First-principles data

With GGA-PBEsol, we obtain for Ti2NbIr9 [P-3m1] a vL (polycrystal) of 5.696 km s⁻¹, a S-wave velocity of the polycrystalline material of 3.283 km s⁻¹ and an elastic-constant Debye temperature TD of 447.4 K. Calculations on In3Ga5Sb8 [I-4m2] with PET-OMat-S (machine-learned potential) yield a vL (polycrystal) of 3.611 km s⁻¹, a S-wave velocity of the polycrystalline material of 2.045 km s⁻¹ and an elastic-constant Debye temperature TD of 212.3 K. Calculations on Rb3Sc3Se5Te [Cm, #8] with GGA-PBEsol yield a vL (polycrystal) of 4.007 km s⁻¹, a S-wave velocity of the polycrystalline material of 2.324 km s⁻¹ and an elastic-constant Debye temperature TD of 254.0 K. Calculations on Mg3Mo2WRh6 [Cmmm] with GGA-PBEsol yield a vL (polycrystal) of 5.533 km s⁻¹, a S-wave velocity of the polycrystalline material of 3.136 km s⁻¹ and an elastic-constant Debye temperature TD of 425.1 K.